## the aqueous equilibrium [RuF(H2O)5]²⁺ ⇌ [RuF(OH)(H2O)4]⁺ + H⁺
r2SCAN-D4/SMD//B3LYP-D4 with 12 explicit outer waters results
remark: the same calculation in ωB97M-V/SMD missed its lab check; the method's mean absolute error on like measurements is 2.6 log units
pKa at 25 °C: 1.0

## loss of H⁺ from [Ru(NH3)5(H2O)]²⁺ to form [Ru(NH3)5(OH)]⁺ in aqueous solution
LC-ωPBE-D3(BJ)/SMD//B3LYP-D4 with no outer waters and a literature proton hydration energy results
remark: the same calculation in ωB97M-V/SMD missed its lab check; the method's mean absolute error on like measurements is 4.1 log units
pKa at 25 °C: 17.1

## aqueous deprotonation step [Hf(OH)5(H2O)]⁻ → [Hf(OH)6]²⁻ + H⁺
DLPNO-CCSD(T)/CBS//B3LYP-D4 plus ωB97M-V/SMD solvation with no outer waters and a literature proton hydration energy results
remark: the same calculation in ωB97M-V/SMD missed its lab check; the method's mean absolute error on like measurements is 4.4 log units
pKa at 25 °C: 14.6

## acid dissociation [ReO2(O2)(OH)(H2O)] ⇌ [ReO3(O2)]⁻ + H2O + H⁺ in aqueous solution, ligand, in any protonation state: peroxide
DLPNO-CCSD(T)/CBS//B3LYP-D4 plus ωB97M-V/SMD solvation with no outer waters and a literature proton hydration energy results
remark: the same calculation in ωB97M-V/SMD missed its lab check; the method's mean absolute error on like measurements is 4.4 log units
pKa at 25 °C: -8.8

## reaction [In(SO4)(H2O)5]⁺(aq) ⇌ [In(SO4)(OH)(H2O)4](aq) + H⁺(aq), ligand, in any protonation state: sulfate
r2SCAN-D4/SMD//B3LYP-D4 with no outer waters and a literature proton hydration energy results
remark: the same calculation in ωB97M-V/SMD missed its lab check; the method's mean absolute error on like measurements is 4.0 log units
pKa at 25 °C: 1.5

## H⁺ release from C7H6N2 forming C7H5N2⁻ in aqueous medium, ligand, in any protonation state: benzimidazole
DLPNO-CCSD(T)/CBS//B3LYP-D4 plus ωB97M-V/SMD solvation with no outer waters and a literature proton hydration energy results
remark: the same calculation in ωB97M-V/SMD missed its lab check; the method's mean absolute error on like measurements is 3.2 log units
pKa at 25 °C: 16.3

## aqueous equilibrium [Si(C2H3O2)(OH)4]⁻ ⇌ [SiO2(C2H3O2)(OH)]²⁻ + H2O + H⁺, ligand, in any protonation state: acetate
LC-ωPBE-D3(BJ)/SMD//B3LYP-D4 with no outer waters and a literature proton hydration energy results
remark: the same calculation in ωB97M-V/SMD missed its lab check; the method's mean absolute error on like measurements is 4.1 log units
pKa at 25 °C: 25.5

## ionization of C3H5O3⁻ to its conjugate base C3H4O3²⁻ and H⁺ in aqueous solution, ligand, in any protonation state: L-lactate
r2SCAN-D4/SMD//B3LYP-D4 with 12 explicit outer waters results
remark: the method's mean absolute error on like measurements is 2.0 log units
pKa at 25 °C: 13.9

## protolytic equilibrium [HfCl(OH)3(H2O)2] ⇌ [HfCl(OH)4(H2O)]⁻ + H⁺ in aqueous medium
r2SCAN-D4/SMD//B3LYP-D4 with no outer waters and a literature proton hydration energy results
remark: the same calculation in ωB97M-V/SMD missed its lab check; the method's mean absolute error on like measurements is 4.0 log units
pKa at 25 °C: 7.2

## aqueous equilibrium [Ce(OH)(H2O)7]³⁺ ⇌ [CeO(H2O)6]²⁺ + H2O + H⁺
ωB97M-V/SMD//B3LYP-D4 with no outer waters and a literature proton hydration energy results
remark: this method missed its lab check; the method's mean absolute error on like measurements is 4.1 log units
pKa at 25 °C: -6.2
standard Gibbs energy of reaction at 25 °C: -35.2 kJ/mol

## the aqueous equilibrium [AlCl(H2O)5]²⁺ ⇌ [AlCl(OH)(H2O)4]⁺ + H⁺
r2SCAN-D4/SMD//B3LYP-D4 with 12 explicit outer waters results
remark: the same calculation in ωB97M-V/SMD missed its lab check; the method's mean absolute error on like measurements is 2.6 log units
pKa at 25 °C: 2.5

## reaction [Sb(OH)4(H2O)2]⁺(aq) ⇌ [Sb(OH)5(H2O)](aq) + H⁺(aq)
PBE0-D3(BJ)/SMD//B3LYP-D4 with 12 explicit outer waters results
remark: the same calculation in ωB97M-V/SMD missed its lab check; the method's mean absolute error on like measurements is 2.2 log units
pKa at 25 °C: -1.4

## acid dissociation [Zn(C2H3O2)(H2O)5]⁺(aq) ⇌ [Zn(C2H3O2)(OH)(H2O)3](aq) + H2O + H⁺(aq), ligand, in any protonation state: acetate
ωB97M-V/SMD//B3LYP-D4 with 12 explicit outer waters plus a DLPNO-CCSD(T) correction found without them results
remark: the same calculation in ωB97M-V/SMD missed its lab check; the method's mean absolute error on like measurements is 1.9 log units
pKa at 25 °C: 7.6

## aqueous deprotonation step [MoO2(C4H4O6)(OH)(H2O)]⁻ → [MoO2(C4H3O6)(OH)(H2O)]²⁻ + H⁺, ligand, in any protonation state: L-tartrate
r2SCAN-D4/SMD//B3LYP-D4 with 12 explicit outer waters results
remark: the same calculation in ωB97M-V/SMD missed its lab check; the method's mean absolute error on like measurements is 2.6 log units
pKa at 25 °C: -1.4

## equilibrium [SbCl2(OH)2]⁻(aq) + H2O ⇌ [SbCl2(OH)3]²⁻(aq) + H⁺(aq)
PBE0-D3(BJ)/SMD//B3LYP-D4 with no outer waters and a literature proton hydration energy results
remark: the same calculation in ωB97M-V/SMD missed its lab check; the method's mean absolute error on like measurements is 4.1 log units
pKa at 25 °C: 13.9

## the aqueous equilibrium C5H12NO2S⁺ ⇌ C5H11NO2S + H⁺, ligand, in any protonation state: L-methioninate
ωB97M-V/C-PCM//B3LYP-D4 with no outer waters and a literature proton hydration energy results
remark: the same calculation in ωB97M-V/SMD missed its lab check
pKa at 25 °C: 1.7

## protolytic equilibrium [Cr(OH)3(H2O)3] ⇌ [Cr(OH)4(H2O)2]⁻ + H⁺ in aqueous medium
LC-ωPBE-D3(BJ)/SMD//B3LYP-D4 with no outer waters and a literature proton hydration energy results
remark: the same calculation in ωB97M-V/SMD missed its lab check; the method's mean absolute error on like measurements is 4.1 log units
pKa at 25 °C: 13.0

## H⁺ release from C5H11NO2S forming C5H10NO2S⁻ in aqueous medium, ligand, in any protonation state: L-methioninate
r2SCAN-D4/SMD//B3LYP-D4 with 12 explicit outer waters results
remark: the method's mean absolute error on like measurements is 2.0 log units
pKa at 25 °C: 8.0

## loss of H⁺ from [Cd(C3H4N2)(H2O)5]²⁺ to form [Cd(C3H3N2)(H2O)5]⁺ in aqueous solution, ligand, in any protonation state: pyrazole
PBE0-D3(BJ)/SMD//B3LYP-D4 with 12 explicit outer waters results
remark: the same calculation in ωB97M-V/SMD missed its lab check; the method's mean absolute error on like measurements is 2.2 log units
pKa at 25 °C: 9.3

## conversion of aqueous [Cu(C6H5N3)(H2O)5]²⁺ to [Cu(C6H4N3)(H2O)4]⁺ and H⁺ accompanied by loss of one H2O, ligand, in any protonation state: benzotriazole
PBE0-D3(BJ)/SMD//B3LYP-D4 with 12 explicit outer waters results
remark: the same calculation in ωB97M-V/SMD missed its lab check; the method's mean absolute error on like measurements is 2.2 log units
pKa at 25 °C: 0.6

## protolytic equilibrium [TiOCl2(H2O)3] ⇌ [TiOCl2(OH)(H2O)2]⁻ + H⁺ in aqueous medium
ωB97M-V/SMD//B3LYP-D4 with 12 explicit outer waters plus a DLPNO-CCSD(T) correction found without them results
remark: the same calculation in ωB97M-V/SMD missed its lab check; the method's mean absolute error on like measurements is 1.9 log units
pKa at 25 °C: 7.3

## conversion of aqueous [Mn(NH3)3(H2O)3]²⁺ to [Mn(NH3)3(OH)(H2O)]⁺ and H⁺ accompanied by loss of one H2O
PBE0-D3(BJ)/SMD//B3LYP-D4 with no outer waters and a literature proton hydration energy results
remark: the same calculation in ωB97M-V/SMD missed its lab check; the method's mean absolute error on like measurements is 4.1 log units
pKa at 25 °C: 12.4

## equilibrium [MoOF5]⁻(aq) + H2O ⇌ [MoOF5(OH)]²⁻(aq) + H⁺(aq)
LC-ωPBE-D3(BJ)/SMD//B3LYP-D4 with no outer waters and a literature proton hydration energy results
remark: the same calculation in ωB97M-V/SMD missed its lab check; the method's mean absolute error on like measurements is 4.1 log units
pKa at 25 °C: 16.5

## reaction [Se(OH)3]⁺(aq) ⇌ [SeO(OH)2](aq) + H⁺(aq)
PBE0-D3(BJ)/SMD//B3LYP-D4 with 12 explicit outer waters results
remark: the same calculation in ωB97M-V/SMD missed its lab check; the method's mean absolute error on like measurements is 2.2 log units
pKa at 25 °C: -2.6

## H⁺ release from C6H5N3 forming C6H4N3⁻ in aqueous medium, ligand, in any protonation state: benzotriazole
PBE0-D3(BJ)/SMD//B3LYP-D4 with no outer waters and a literature proton hydration energy results
remark: the same calculation in ωB97M-V/SMD missed its lab check; the method's mean absolute error on like measurements is 3.8 log units
pKa at 25 °C: 13.8

## aqueous equilibrium [Ce(H2PO4)(H2O)8]³⁺ ⇌ [Ce(H2PO4)(OH)(H2O)6]²⁺ + H2O + H⁺, ligand, in any protonation state: phosphate
r2SCAN-D4/SMD//B3LYP-D4 with 12 explicit outer waters results
remark: the same calculation in ωB97M-V/SMD missed its lab check; the method's mean absolute error on like measurements is 2.6 log units
pKa at 25 °C: -2.7

## acid dissociation [Zn(C3H3O4)(H2O)5]⁺(aq) ⇌ [Zn(C3H2O4)(H2O)4](aq) + H2O + H⁺(aq), ligand, in any protonation state: malonate
PBE0-D3(BJ)/SMD//B3LYP-D4 with no outer waters and a literature proton hydration energy results
remark: the same calculation in ωB97M-V/SMD missed its lab check; the method's mean absolute error on like measurements is 4.1 log units
pKa at 25 °C: 2.0

## the aqueous equilibrium [Au(NH3)(H2O)]⁺ ⇌ [Au(NH3)(OH)] + H⁺
r2SCAN-D4/SMD//B3LYP-D4 with 12 explicit outer waters results
remark: the same calculation in ωB97M-V/SMD missed its lab check; the method's mean absolute error on like measurements is 2.6 log units; a structure keeps a stray imaginary mode
pKa at 25 °C: 0.9

## the aqueous equilibrium [Co(NH3)3(H2O)3]²⁺ ⇌ [Co(NH3)3(OH)]⁺ + 2 H2O + H⁺
ωB97M-V/C-PCM//B3LYP-D4 with no outer waters and a literature proton hydration energy results
remark: the same calculation in ωB97M-V/SMD missed its lab check
pKa at 25 °C: 6.8

## reaction [Cd(H2PO4)(H2O)5]⁺(aq) ⇌ [Cd(HPO4)(H2O)5](aq) + H⁺(aq), ligand, in any protonation state: phosphate
PBE0-D3(BJ)/SMD//B3LYP-D4 with no outer waters and a literature proton hydration energy results
remark: the same calculation in ωB97M-V/SMD missed its lab check; the method's mean absolute error on like measurements is 4.1 log units
pKa at 25 °C: 8.2

## H⁺ release from C2H8O7P2 forming C2H7O7P2⁻ in aqueous medium, ligand, in any protonation state: 1-hydroxyethane-1,1-diphosphonate
LC-ωPBE-D3(BJ)/SMD//B3LYP-D4 with no outer waters and a literature proton hydration energy results
remark: the same calculation in ωB97M-V/SMD missed its lab check; the method's mean absolute error on like measurements is 3.8 log units
pKa at 25 °C: -1.4

## aqueous equilibrium HF ⇌ F⁻ + H⁺
ωB97M-V/C-PCM//B3LYP-D4 with no outer waters and a literature proton hydration energy results
remark: the same calculation in ωB97M-V/SMD missed its lab check
pKa at 25 °C: 11.6